Simulation summary

Ca₂AcSbO₆ [Pc] | r²SCAN | formation energy from the elements: -2.91 eV atom⁻¹
La₇AsP₅ [Cmcm] | r2SCAN+rVV10 | formation energy from the elements: -1.69 eV atom⁻¹
Ba2ScPuO6 [Fm-3m] | r²SCAN | formation energy from the elements: -3.37 eV atom⁻¹
potassium (K) [Cmcm] | r²SCAN | formation energy from the elements: 0.00 eV atom⁻¹
Rb₃(SeO₄)F [P4̄3m] | r²SCAN | formation energy from the elements: -1.82 eV atom⁻¹
V₃Pd₂ [I4/mmm] | r²SCAN | formation energy from the elements: -0.23 eV atom⁻¹
CoTi2O5 [C2/c] | r2SCAN+U | formation energy from the elements: -2.79 eV atom⁻¹
FrV(PO₄)₂ [C2/m] | r2SCAN+U | formation energy from the elements: -2.42 eV atom⁻¹
YW₂Fe₁₀ [Immm] | r²SCAN | formation energy from the elements: 0.08 eV atom⁻¹
Rb₂NiHCl₆ [C2/m] | r2SCAN+U+rVV10 | formation energy from the elements: -1.30 eV atom⁻¹
V2WS6 [C2/m] | r2SCAN+rVV10 | formation energy from the elements: -0.90 eV atom⁻¹
C₆H₈MnN₁₀O₂ [Aea2] | r2SCAN+rVV10 | formation energy from the elements: -0.21 eV atom⁻¹